Simulation summary

ZnSc4Ga2SnS12 (space group P21) was studied in derived from HSE06, and from the study of doping limits (r2SCAN, against HSE06's band edges), where its energy difference between the n-type and p-type doping limits equals 0.32 eV.